At the mBJ level, AlKTe₂ [P4₂/m, #84] (+1.5% biaxial strain parallel to (001)) shows a calculated band gap of 2.95 eV.
According to HSE, Ga₃Sc₅N₈ [C222, #21] has a calculated band gap of 2.23 eV.
At the r²SCAN level, PdCo3Au3In5 [P3m1] shows a calculated band gap of 0.00 eV.
According to r²SCAN, GaNi₅P [P4/mmm, #123] (+2% biaxial strain parallel to (100)) has a calculated band gap of 0.00 eV.
At the HSE level, AsAl₃N₃Sb [Cm, #8] shows a calculated band gap of 0.00 eV.
According to vdW-DF3-opt2, ZrCo2Sb2 [P-3m1] has a calculated band gap of 0.00 eV.
According to AM05, AuMo₃ [Pm3̄n, #223] has a calculated band gap of 0.00 eV.
According to GGA-PBEsol, Cd2Be3Se5 [I-4m2] has a calculated band gap of 1.70 eV.